{"compound": "amorphous form of InGaZnO4", "system": "O atom (neighbours Ga at 1.83 Å (which has 4 O), Zn at 1.98 Å (4 O), Zn at 2.10 Å (4 O), In at 2.23 Å (6 O)), defect-free, quenched sample 8, 1 eV broadening, energy scale calibrated to ZnO's measured peak", "method": "r2SCAN with a full core hole", "remark": "such values missed their lab check; a learned potential made the glass", "X-ray absorption onset E_onset at the O K edge (0.25 Mb criterion) [eV]": 532.20, "absorption-weighted mean photon energy ⟨E⟩ at the O K edge from 528 to 548 eV [eV]": 538.74, "O K-edge NEXAFS peak position (1st of 3) [eV]": 533.9, "O K-edge XAS peak position (peak 2 of 3) [eV]": 538.0, "photon energy at the 3rd of 3 O K-edge absorption maxima [eV]": 543.7}